Calculated properties

r2SCAN+rVV10 run on O vacancy near the interface of amorphous HfO₂ on monolayer MoS₂, 5.0 Å into the amorphous HfO2 from interface 2, at a site bonded to 3 Hf (remark: one site in one model; shallow levels aren't counted; the defect moves or rebonds away from this site; a lower structure may be missing) finished: most stable charge state from VBM to CBM of ML MoS₂ = 2 e